formula  space group  case  method  computed energy gap [eV]  measured
zinc-blende aluminum phosphide  F-43m, cubic  +0.5% biaxial strain in the (110) plane  r²SCANh  2.37  unstrained AlP (F-43m): band gap = 2.5 eV (0 K)